First-principles data

1. Al<sub>2</sub>Te<sub>3</sub> (P-3m1), [11-20] axis strained uniaxially by +1.2%: PBE+D3(BJ) average strain perpendicular to the loading direction -0.410 %
2. PbZnAg<sub>2</sub>S<sub>4</sub> (I-42m): SevenNet-0 (machine-learned potential) bulk elastic modulus 57 GPa
3. SnGeSi<sub>2</sub>O<sub>8</sub> (Immm): MACE-MPA-0 (machine-learned potential) (remark: without LO-TO splitting) top zone-centre optical mode 874 cm⁻¹
4. Cd<sub>2</sub>BaSb<sub>2</sub> (P-3m1): r²SCAN VRH shear modulus G 19.59 GPa, modulus of elasticity (Hill average) 50.64 GPa, stiffness matrix element C11 78.19 GPa, stiffness matrix element C12 25.13 GPa, stiffness matrix element C13 23.41 GPa